First-principles data

When an ordered alloy with Mo on 1 of 16 W sites in tungsten (No. 229) (neutral W15Mo cell of symmetry Pm-3m, in tension along [100], other stresses relaxed) is calculated with r²SCAN, the d(W–W) (most elongated W–W bond, tensile strain ε = 0%) is 3.164 Å, the d(W–W) (most elongated W–W bond, tensile strain ε = 1%) is 3.196 Å, the d(W–W) (most elongated W–W bond, tensile strain ε = 2.5%) is 3.244 Å, the d(W–W) (most elongated W–W bond, tensile strain ε = 5%) is 3.324 Å, the d(W–W) (most elongated W–W bond, tensile strain ε = 7.5%) is 3.405 Å and the d(W–W) (most elongated W–W bond, tensile strain ε = 10%) is 3.487 Å.